Computed values

RuH(PF2)(PF3) adsorbed on Ru(0001) by rev-vdW-DF2 -> minimum Ru-Ru bond length between adsorbate and surface 2.40 Å, nearest-neighbour P_ads–Ru_surf distance 2.29 Å, nearest-neighbour H_ads–Ru_surf distance 1.78 Å, longest intra-adsorbate Ru-P bond length 2.29 Å, longest intra-adsorbate F-P bond length 1.61 Å, intramolecular Ru–H bond length of the adsorbed species 1.84 Å